| crystal | space group | case | measured | theory | remark | electron affinity [eV] |
|---|---|---|---|---|---|---|
| monoclinic GeP | C2/m | 2D sheet, 3-layer slab | - | DFT (LDA) | - | 4.32 |
| berndtite (SnS2) | P-3m1 | 2D sheet, 1-layer | SnS2 (P-3m1): electron affinity 4.24 eV | PBE+D3(BJ) | - | 5.19 |
| monoclinic In2TeSe | Cm | 2D sheet, 1-layer | - | DFT (LDA) | - | 4.55 |
| orthorhombic Y2O3(010) | Pccn | 6.1-Å-thick slab | Y2O3 (Ia-3): electron affinity 1.84 eV | DFT-r2SCAN | - | 2.74 |
| beta-Si3N4(0001) | P63/m | 4.3-Å-thick slab | Si3N4 (amorphous): electron affinity 2 eV | HSE06@PBE | - | 4.03 |
| W2MoS6 | Cm | sheet, 3 layers | - | AM05 | doubtful | 4.29 |
| β-AlGaO3(100) | - | 5.9-Å-thick slab | - | DFT (LDA) | - | 4.41 |
| HfSe2 | - | 2D sheet | - | HSEsol | - | 4.89 |
| tetragonal BiTaO4(110) | I41/amd | 5.3-Å-thick slab | - | revPBE | - | 4.19 |
| rhombohedral LaI3 | R-3 | 2D sheet, 1-layer | - | HSE06@PBE | - | 2.26 |
| trigonal SnGe4Si(11-20) | P3m1 | 4.1 Å thick hydrogen-passivated film | - | r²SCAN+D3(BJ)-ATM | - | 2.88 |
| trigonal KAgIn2Se2(11-20) | P-3m1 | 8.1-Å-thick slab | - | DFT-PBE | - | 3.35 |